Calculated properties

[rev-vdW-DF2] one Co atom on defect-free freestanding single-layer 1H-NbS2, adatom at its binding site (remark: the same calculation in r2SCAN+rVV10 missed its lab check): absolute out-of-plane displacement from the sheet mid-plane = 1.76 angstrom
[r2SCAN+rVV10] single Rh atom on freestanding pristine monolayer 1T-ZrS2, transition state for permeation through the layer: absolute out-of-plane displacement from the sheet mid-plane = 0.05 angstrom, QTAIM charge of Rh = -0.05 e, m_Hirshfeld(Rh) = 0.20 Bohr magnetons, total magnetic moment = 1 Bohr magnetons, d_min(Rh–S) = 2.38 angstrom, d_min(Rh–Zr) = 2.50 angstrom